Compound & Space group & System & Method & Remark & Average phonon-defect scattering rate at 2 THz [ns⁻¹] & Average phonon-defect scattering rate at 3 THz [ns⁻¹] & Average phonon-defect scattering rate at 4 THz [ns⁻¹] & Average phonon-defect scattering rate at 6 THz [ns⁻¹] & Average phonon-defect scattering rate at 8 THz [ns⁻¹] & Average phonon-defect scattering rate at 12 THz [ns⁻¹] \\
\hline
3C-SiC & F-43m & interstitial N, neutral, 1 unpaired electron, 1e20 defects/cm³ & r2SCAN + T-matrix and Boltzmann transport & this method missed its lab check; leaves out scattering by the defect's spin or reorientation & 0.32 & 2.2 & 14 & 130 & 120 & 75 \\